First-principles data

orthorhombic Ti₃Mo₃B₄ (122) (Amm2, #38) by the study of adsorption in HSE06+D4 (starting from r2SCAN's structures) -> adsorption energy E_ads of CO calculated using HSE06 with the D4 dispersion correction -3.01 eV
Cu2InAlTe4 (I-4), (100) surface by the study of adsorption in HSE06+D4 (starting from r2SCAN's structures) -> adsorption energy E_ads of CO calculated using HSE06 with the D4 dispersion correction -0.69 eV
rhombohedral SbSiTe₃ (0001) (R-3, #148) by the study of adsorption in HSE06+D4 (starting from r2SCAN+rVV10's structures) -> adsorption energy E_ads of CO calculated using HSE06 with the D4 dispersion correction -0.10 eV
rhombohedral KTaCl₆ (11-20) (R-3, #148) by the study of adsorption in HSE06+D4 (starting from r2SCAN+rVV10's structures) -> adsorption energy E_ads of CO calculated using HSE06 with the D4 dispersion correction -0.17 eV
tetragonal Ru₂Pt (001) (I4/mmm, #139) by the study of adsorption in HSE06+D4 (starting from r2SCAN's structures) -> adsorption energy E_ads of CO calculated using HSE06 with the D4 dispersion correction -2.59 eV
monoclinic Hf₄C₃ (001) (C2/c, #15) by the study of adsorption in HSE06+D4 (starting from r2SCAN's structures) -> adsorption energy E_ads of CO calculated using HSE06 with the D4 dispersion correction -3.48 eV
orthorhombic Y₄CuTe₃ (201) (Cmmm, #65) by the study of adsorption in HSE06+D4 (starting from r2SCAN's structures) -> adsorption energy E_ads of CO calculated using HSE06 with the D4 dispersion correction -2.07 eV
monoclinic Cd₂Ge₂AsP₃ (30-1) (C2, #5), slab: large by the study of adsorption in HSE06+D4 (starting from r2SCAN's structures) -> adsorption energy E_ads of CO calculated using HSE06 with the D4 dispersion correction -0.61 eV
MgCdTe2 (P-4m2), (112) surface by the study of adsorption in HSE06+D4 (starting from r2SCAN+rVV10's structures) -> adsorption energy E_ads of CO calculated using HSE06 with the D4 dispersion correction -0.51 eV
orthorhombic TaW (010) (Cmmm, #65) by the study of adsorption in HSE06+D4 (starting from r2SCAN's structures) -> adsorption energy E_ads of CO calculated using HSE06 with the D4 dispersion correction -2.83 eV
orthorhombic MgPa₂O₆ (101) (Immm, #71) by the study of adsorption in HSE06+D4 (starting from r2SCAN's structures) -> adsorption energy E_ads of CO calculated using HSE06 with the D4 dispersion correction -0.48 eV
orthorhombic TiMo (010) (Cmmm, #65) by the study of adsorption in HSE06+D4 (starting from r2SCAN's structures) -> adsorption energy E_ads of CO calculated using HSE06 with the D4 dispersion correction -3.08 eV